First-principles data

Compound & System & Theory & Remark & Closest Ti-Mo separation at the solute atom [Å] & Bader partial charge of the Ti impurity atom [e] & Hirshfeld magnetic moment of the titanium solute [Bohr magnetons] & Titanium solute atomic volume from Voronoi analysis [Å³] \\
\hline
solute Ti at the Mo(110)/bcc-Ta(110) CSL heterointerface & most stable site, one solute atom per 0.63 nm², matched at 9:8 surface cells, rotated by 19.5°, Ta strained by 1.1% and 1.1% & DFT (r2SCAN) & an idealized interface, with no sites tried inside the Ta; an atom of the conductor has entered the other material & 2.72 & 1.20 & 0.00 & 15.7 \\